Calculated properties

Within HSE06-D3(BJ)//r2SCAN+rVV10, the reaction Si-H* + B2H6 → Si-B2H5* + H2 on H-terminated Si(100)-(2×1), one H per surface dimer atom (A = 1.18 nm² per cell) (remark: r2SCAN+rVV10 missed its lab check on barriers; a lower path may exist; other bonds change too) is found to have an activation barrier (from the adsorbed state) of 1.45 eV and a transition-state energy (relative to the separated reactants) of 1.19 eV.

Within ωB97M-V//r2SCAN+rVV10 with a CCSD(T) cluster correction, the reaction O-SiMe3* + AlCl3 → O-AlCl2* + SiMe3Cl (inhibitor's displacement; following O-H* + SiMe3(NMe2) → O-SiMe3* + HNMe2; the grafted Si is bonded to one O of the surface) on α-cristobalite SiO2(101) with single silanols (one OH per surface Si) at 4.9 per nm² (A = 1.63 nm² per surface cell) (remark: not checked against measurements; a higher saddle may lie on the way; other bonds change too) is found to have an activation barrier (from the adsorbed state) of 1.41 eV, a transition-state energy (relative to the separated reactants) of -0.22 eV, a reverse barrier (from the adsorbed products) of 1.18 eV and an overall barrier (largest rise from any state to a later one, desorption included) of 1.43 eV.

Within HSE06-D3(BJ)//r2SCAN+rVV10, the reaction PhSH → SPh* + H* (by S-H scission, opening one of the surface's Si-N bonds; PhSH = benzenethiol) on amorphous Si3N4 surface with 4.3 NH2 nm⁻² and 4.3 NH nm⁻² (A = 1.16 nm² per cell) (remark: r2SCAN+rVV10 missed its lab check on barriers; a lower path may exist; its edge-sharing tetrahedra may be unusually reactive; one patch of a glass that a learned potential made; the slab has a lower form) is found to have an activation barrier (from the adsorbed state) of 0.70 eV and a transition-state energy (relative to the separated reactants) of -0.27 eV.

Within rev-vdW-DF2//r2SCAN+rVV10, the reaction Cl* + GeH4 → H* + GeH3Cl on Si0.5Ge0.5(100)-(2×1):Cl (1 Cl per dimer atom) (A = 1.22 nm² per cell) (remark: r2SCAN+rVV10 missed its lab check on barriers; one random arrangement of the alloy) is found to have an activation barrier (from the adsorbed state) of 1.28 eV and a transition-state energy (relative to the separated reactants) of 1.14 eV.